DFT results

Sc-Bi compound ScBi2 [I4/mmm, no. 139] by r²SCAN+rVV10 => mean Bader charge (Sc) 1.47 e, mean Bader charge (Bi) -0.73 e
La-Mg-In compound LaMg3In2 [Immm, no. 71] by r2SCAN => electrons per atom (filled shells, In 5p) 3.2, band centre from the Fermi level (filled shells, In 5p) -2.08 eV
V-W-Mo compound V3W4Mo [P4/mmm, no. 123] by r2SCAN => nearest neighbours (V–W) 2.66 Å, nearest neighbours (W–Mo) 2.70 Å
RhSbTe [P21/c] by r2SCAN => plasma frequency 1.31 eV, rms Fermi velocity 3.79 ×10⁵ m/s, resistivity times mean free path 113 ×10⁻¹⁶ Ω m², lowest plasma frequency 1.24 eV, highest plasma frequency 1.42 eV, resistivity times mean free path along best axis 100 ×10⁻¹⁶ Ω m²
V4O3F5 [Cm, no. 8] by r²SCAN+U => effective density of valence states at 300 K 2.2e+20 per cm³, distance to the next valence band of its spin 0.17 eV
La-Ir-Cu-Ga compound La2Ir3CuGa4 [P-4m2, no. 115] by r2SCAN => wavelength (dip in reflectance) 620 nm, reflectance (dip in reflectance) 51 %
scandium molybdenum carbide Sc2Mo2C3 [C2/m, no. 12] by r2SCAN => calculated band gap 0.00 eV
lithium actinium cobalt oxide LiAc3Co2O9 [P-3m1, no. 164] by r²SCAN+U => energy above hull 0.0 meV/atom, density 8.96 g/cm³, formation energy with spin-orbit coupling -2.591 eV/atom
PrAl3(BO3)4 (praseodymium aluminum borate) [C2/c, no. 15] by r2SCAN => distance to the next valence band 0.00 eV
CaMoB3 [P21/m] by r2SCAN => nearest neighbours (B–B) 1.73 Å, nearest neighbours (Mo–B) 2.30 Å, nearest neighbours (Ca–B) 2.63 Å
barium neodymium ruthenium oxide Ba2NdRuO6 [Fm-3m, no. 225], 99Ru Mössbauer spectroscopy by r2SCAN => isomer shift against Ru metal (Ru) 0.11 mm/s, quadrupole coupling (Ru) 0.00 mm/s, field gradient Vzz (Ru) 0.026 ×10²¹ V/m², field gradient's asymmetry (Ru) 0.00
niobium silicide Nb10Si7 [P-31m, no. 162] by r2SCAN (remark: metallic, and in good metals electrons carry most of the heat) => bulk over shear modulus 1.73, longitudinal sound speed 7.14 km/s, transverse sound speed 4.08 km/s, mean sound speed 4.53 km/s, Debye temperature 536 K, minimum lattice thermal conductivity 1.3 W/(m K)
C9H12OS5 [P-1] by r²SCAN+rVV10 => elastic constant (C11) 30.6 GPa, elastic constant (C12) 8.9 GPa, elastic constant (C13) 7.1 GPa, elastic constant (C22) 14.7 GPa, elastic constant (C23) 9.0 GPa, elastic constant (C33) 21.1 GPa
Ru-Pt compound RuPt8 [I4/mmm, no. 139] by r2SCAN => mean Bader basin volume (Ru) 12.9 Å³, mean Bader basin volume (Pt) 15.6 Å³
Sr11Au4In9 [Cmmm] by r2SCAN => states at Fermi level with spin-orbit coupling 0.40 per eV per atom
CuZnGe2O6 [C2/c, no. 15] by r²SCAN+U => mean Bader charge (Cu) 1.31 e, mean Bader charge (Zn) 1.40 e, mean Bader charge (Ge) 2.46 e, mean Bader charge (O) -1.27 e
Fe-Rh-Ir compound FeRh2Ir [I4/mmm, no. 139] by r2SCAN => mean Bader basin volume (Fe) 9.6 Å³, mean Bader basin volume (Rh) 14.1 Å³, mean Bader basin volume (Ir) 16.3 Å³
FeAuBr3Cl [P1] by HSE06 => calculated band gap 2.02 eV
gadolinium molybdenum oxide GdMo16O44 [P1, no. 1] by r²SCAN+U => electrons per atom (filled shells, Gd 5d) 1.0, band centre from the valence band top (filled shells, Gd 5d) -5.14 eV, electrons per atom (filled shells, Gd 4f) 7.0, band centre from the valence band top (filled shells, Gd 4f) -4.49 eV, electrons per atom (filled shells, Mo 4d) 3.5, band centre from the valence band top (filled shells, Mo 4d) -5.53 eV
PtSe2Br6 [P-1, no. 2] by HSE06 => calculated band gap 2.42 eV
Ag2AlF5 [Cmcm] by r2SCAN => volume 14.3 Å³/atom
yttrium iron silicide YFeSi2 [P21/m, no. 11] by r2SCAN => log moment slope with log volume 16.5, hydrostatic bulk modulus 102 GPa
C17H14BrMnN2O4S [P-1, no. 2] by r²SCAN+rVV10 => mean Bader basin volume (Br) 37.3 Å³
Ca-Mg-Ga compound Ca5MgGa2 [I4/mcm, no. 140] by r2SCAN => plasma frequency 2.66 eV, rms Fermi velocity 2.91 ×10⁵ m/s, resistivity times mean free path 22.1 ×10⁻¹⁶ Ω m², lowest plasma frequency 2.56 eV, highest plasma frequency 2.85 eV, resistivity times mean free path along best axis 20.4 ×10⁻¹⁶ Ω m²